SevenNet-0+D3(BJ) (machine-learned potential) gives a nanosheet of ordered BiOCl0.5Br0.5 (#11) (layer count 1) a cleavage energy of 0.37 J/m2.
PBE+D3(BJ) gives a nanosheet of ordered Ta0.5Nb0.5S0.25Se1.75 (#8) (2 layers thick) a cleavage energy of 0.58 J/m2.
PET-MAD-S 1.6+D3(BJ) (machine-learned potential) gives a sheet of WSSe (R3m) (2 layers) a cleavage energy of 0.52 J/m2.
PET-OMat-S+D3(BJ) (machine-learned potential) predicts that a nanosheet of ordered Hf0.5Zr0.5O2 (#12) (layer count 1) has a cleavage energy of 0.42 J/m2.
LDA predicts that a nanosheet of TlGaGe2Te2 (#160) (2 layers thick) has a cleavage energy of 0.18 J/m2.
rVV10 predicts that a nanosheet of BiInI2Br4 (#1) (2 layers thick) has a cleavage energy of 0.25 J/m2.
LDA gives a nanosheet of boron nitride (BN) (#42) (3 layers thick) a cleavage energy of 0.17 J/m2.
PBE+D3(BJ) gives a nanosheet of ordered GaSe0.5S0.5 (#160) (3 layers thick) a cleavage energy of 0.30 J/m2.
PBE+D3(BJ) predicts that a nanosheet of Bi3SbTe6 (#8) (2 layers thick) has a cleavage energy of 0.46 J/m2.
PBEsol+D3(BJ) predicts that a nanosheet of ordered GaTe0.5Se0.5 (#156) (layer count 1) has a cleavage energy of 0.50 J/m2.
MACE-MPA-0+D3(BJ) (machine-learned potential) predicts that a nanosheet of NbOBrI (#5) (2 layers thick) has a cleavage energy of 0.29 J/m2.
PET-MAD-S 1.6+D3(BJ) (machine-learned potential) predicts that a nanosheet of 1T-stannic selenide (5 layers thick) has a cleavage energy of 0.32 J/m2.